First-principles data

wurtzite aluminum nitride (P6_3mc, No. 186), Hf_Al–Hf_Al pair, charge +1, spin 1/2, about Cs symmetry, nucleus: Al with 4 N at 1.86 to 1.90 Å, 3.15 Å from the atom with the most spin, mean of 2 alike by HSE06 → quadrupole coupling eQVzz/h of ²⁷Al -3.65 MHz, field-gradient asymmetry η 0.17, net spin on the atom (in its Voronoi cell) 0.005 electrons, net s spin on the atom (in its PAW sphere) 0.002 electrons, net p spin on the atom (in its PAW sphere) 0.002 electrons, net d spin on the atom (in its PAW sphere) 0.001 electrons
sapphire (alumina), Zr_Al–Ca_Al pair, charge +2, spin 1, about C1 symmetry, nucleus: Al with 6 O at 1.80 to 2.03 Å, 1.97 Å from the atom with the most spin, mean of 2 alike by r2SCAN on HSE06 geometries → quadrupole coupling eQVzz/h of ²⁷Al 4.82 MHz, net spin on the atom (in its Voronoi cell) -0.006 electrons